Calculated properties

| Formula | Space group | Theory | Remark | Result |
|---|---|---|---|---|
| monoclinic TaTiLuO$_6$ | P2$_1$/c, No. 14 | r2SCANh | - | cell volume per atom 11.4 Å³/atom |
| monoclinic ordered AgAlSe$_{0.5}$S$_{1.5}$(20$\bar{1}$) | C2, No. 5 | r2SCAN | - | surface formation energy 0.50 J/m2 |
| orthorhombic AlTi$_4$N$_2$ | Cmcm, No. 63 | r2SCAN with the coupling to phonons | - | electronic specific heat coefficient γ calculated with r2SCAN 10.61 mJ/(mol K²) |
| orthorhombic PdK$_2$P$_2$ | Cmcm, No. 63 | ensemble Monte Carlo (on r2SCAN's valleys corrected by HSE06) | still rising where the simulation ends | maximum electron drift velocity 0.43 10⁷ cm/s |
| orthorhombic Cd$_3$CaO$_4$ | Imm2, No. 44 | r2SCAN | - | κ$_L$ along the highest-κ direction at 300 K (r2SCAN, BTE) 15.73 W m-1 K-1 |
| orthorhombic AgTlS | Pnma, No. 62 | HSE06 | - | theoretical E$_g$^dir 1.07 eV |
| Zn4Se3S | R3m | AMSET without the carriers' screening of phonons (r2SCAN's bands fitted to HSE06's, with spin-orbit coupling) | - | AMSET-calculated electron mobility μ$_e$ at 900 K 72 cm² V⁻¹ s⁻¹; AMSET power factor at 900 K and optimal electron doping 4.9 μW/(cm K²); thermoelectric power from AMSET for 10¹⁹ electrons/cm³ at 900 K -214 μV/K; ZT at optimal n-type doping (T = 900 K, assumed κ$_L$) 0.35; μ$_e$ (AMSET, 900 K, second-best axis) 73 cm² V⁻¹ s⁻¹; Fröhlich scattering rate for electrons in the pristine material at 900 K 126.8 per ps |
| orthorhombic SnTi$_2$CaO$_6$ | Pmc2$_1$, No. 26 | r2SCAN | - | shear modulus of elasticity 44 GPa; tensile modulus 119 GPa |
| orthorhombic ThCe$_2$O$_6$ | Immm, No. 71 | r2SCAN | - | shear modulus of elasticity 82 GPa; tensile modulus 215 GPa |
| orthorhombic SnCa$_3$H$_2$ | Cmcm, No. 63 | r2SCAN | - | total magnetic moment per atom 0.00 μB/atom |
| rhombohedral InSbTe$_3$ | R3m, No. 160 | r2SCAN+rVV10 | - | theoretical bandgap energy 0.12 eV |
| YSc3O6 | P21/m | MPB, on r2SCAN with the gap of HSE06 | - | short-wavelength limit of anomalous group-velocity dispersion in a waveguide 563 nm |